Al6Si5 (R-3c, no. 167), uniaxial strain ε = -1% along [0001] by PBEsol → computed direct gap E_g,dir 0.874 eV